B2GP-PLYP-D3(BJ)//ωB97X-D3(BJ) gives the gas-phase dissociative electron attachment e⁻ + GeF2(NH2) → GeF(NH2)⁻ + F (remark: not checked against measurements) a thermochemical threshold at 0 K of 3.02 eV. PBE0-D3(BJ)//ωB97X-D3(BJ) predicts that the gas-phase dissociative electron attachment e⁻ + C6F12O → CF3CF2C(O)C(CF3)2 + F⁻ (parent molecule: perfluoro(2-methyl-3-pentanone)) (remark: not checked against measurements) has a thermochemical threshold at 0 K of 1.00 eV. B2GP-PLYP-D3(BJ)//ωB97X-D3(BJ) predicts that ion-pair production in the gas phase (e + IrI(CO)₂ → CO⁺ + IrI(CO)⁻ + e) (remark: not checked against measurements) has a thermochemical threshold at 0 K of 13.32 eV. r2SCAN-D4//ωB97X-D3(BJ) gives the gas-phase ion-pair formation e⁻ + BMe2(OCH2CF3) → BMe2⁺ + OCH2CF3⁻ + e⁻ (remark: not checked against measurements) a thermochemical threshold at 0 K of 9.30 eV. B2GP-PLYP-D3(BJ)//ωB97X-D3(BJ) gives the Br⁻ + HfCl₃⁺ ion-pair channel of gas-phase HfCl₃Br under electron impact (remark: not checked against measurements) a thermochemical threshold at 0 K of 9.13 eV. B2GP-PLYP-D3(BJ)//ωB97X-D3(BJ) predicts that the gas-phase dissociative electron attachment e⁻ + GaMeF2 → GaF2 + CH3⁻ (remark: not checked against measurements) has a thermochemical threshold at 0 K of 3.33 eV. r2SCAN-D4//ωB97X-D3(BJ) gives the ionizing electron collision that splits a free SnCl molecule to give Cl + Sn⁺ + 2e (remark: not checked against measurements) a thermochemical threshold at 0 K of 11.21 eV. r2SCAN-D4//ωB97X-D3(BJ) gives the gas-phase dissociative ionization e⁻ + GeCl4(py) → GeCl3(py) + Cl⁺ + 2 e⁻ (py: pyridine) (remark: not checked against measurements) a thermochemical threshold at 0 K of 16.23 eV. ωB97M-V//ωB97X-D3(BJ) predicts that the gas-phase dissociative ionization e⁻ + AlMe3 → AlMe2 + CH3⁺ + 2 e⁻ (remark: not checked against measurements) has a thermochemical threshold at 0 K of 13.36 eV. ωB97M-V//ωB97X-D3(BJ) gives the gas-phase ion-pair formation e⁻ + SnCl3(OEt) → SnCl3⁻ + OEt⁺ (rearranged) + e⁻ (remark: not checked against measurements) a thermochemical threshold at 0 K of 5.22 eV. r2SCAN-D4//ωB97X-D3(BJ) gives the gas-phase dissociative electron attachment e⁻ + GeMe3(NEt2) → GeMe3⁻ + NEt2 (remark: not checked against measurements) a thermochemical threshold at 0 K of 1.74 eV. CCSD(T)//ωB97X-D3(BJ) predicts that the gas-phase electron-impact dissociative ionization Mg(SiH₃)Cl + e⁻ → Cl⁺ + Mg(SiH₃) + 2e⁻ (remark: not checked against measurements) has a thermochemical threshold at 0 K of 17.78 eV.